Simulation summary

formula, method, remark, result
a-Si₀.₆₈Y₀.₂₄Sr₀.₀₈O₁.₈, r2SCAN with HSE06's shift, a learned potential made the glass, computed Tauc gap 6.564 eV; refractive index at 633 nm 1.633
amorphous Al69Zr16Ti10Hf5 oxide, r2SCAN with HSE06's shift, a learned potential made the glass, computed Tauc gap 4.475 eV; refractive index at 633 nm 1.885
a-Zr₀.₆₂La₀.₃₈O₁.₈₁, r2SCAN with HSE06's shift, a learned potential made the glass, computed Tauc gap 5.145 eV; refractive index at 633 nm 2.118
a-In₀.₅₁Si₀.₂₈Ga₀.₂₁O₁.₆₄, r2SCAN with HSE06's shift, a learned potential made the glass, computed Tauc gap 3.108 eV; refractive index at 633 nm 1.865
amorphous Hf61Al22Si17 oxynitride with 38% N, r2SCAN with HSE06's shift, a learned potential made the glass, computed Tauc gap 3.798 eV; refractive index at 633 nm 2.178
a-Se₀.₄₄Ge₀.₃₂S₀.₂₄, r2SCAN with HSE06's shift, "a learned potential made the glass; this method failed a lab check: Tauc gap, between like materials", computed Tauc gap 1.602 eV
amorphous aluminum yttrium silicon hafnium oxynitride (Al₀.₄Y₀.₂₁Si₀.₂Hf₀.₁₉O₁.₃₆₂N₀.₂₂₂), r2SCAN with HSE06's shift, a learned potential made the glass, computed Tauc gap 4.771 eV; refractive index at 633 nm 1.879
a-Hf₀.₅₆Lu₀.₄₄O₁.₇₈, r2SCAN with HSE06's shift, a learned potential made the glass, computed Tauc gap 5.416 eV; refractive index at 633 nm 2.058
amorphous Si0.58Y0.3B0.12Ox, r2SCAN with HSE06's shift, a learned potential made the glass, computed Tauc gap 6.759 eV; refractive index at 633 nm 1.650
amorphous Ge11Si5Te68Se16, r2SCAN with HSE06's shift, "a learned potential made the glass; this method failed a lab check: Tauc gap, between like materials", computed Tauc gap 0.731 eV
a-Si₀.₅₈Li₀.₂₈Al₀.₁₄O₁.₅₁, r2SCAN with HSE06's shift, a learned potential made the glass, computed Tauc gap 6.682 eV; refractive index at 633 nm 1.526
amorphous Al55Si45 oxide, r2SCAN with HSE06's shift, a learned potential made the glass, computed Tauc gap 6.197 eV; refractive index at 633 nm 1.585
a-B₀.₆₅Si₀.₃₅O₁.₆₈, r2SCAN with HSE06's shift, a learned potential made the glass, computed Tauc gap 8.250 eV; refractive index at 633 nm 1.451
amorphous Al0.49Si0.38B0.13Ox, r2SCAN with HSE06's shift, a learned potential made the glass, computed Tauc gap 6.433 eV; refractive index at 633 nm 1.568
a-Se₀.₅₃Ge₀.₂₈S₀.₁₉, r2SCAN with HSE06's shift, "a learned potential made the glass; this method failed a lab check: Tauc gap, between like materials", computed Tauc gap 2.003 eV
a-Si₀.₇₁K₀.₂₉O₁.₅₇, r2SCAN with HSE06's shift, a learned potential made the glass, computed Tauc gap 6.127 eV; refractive index at 633 nm 1.468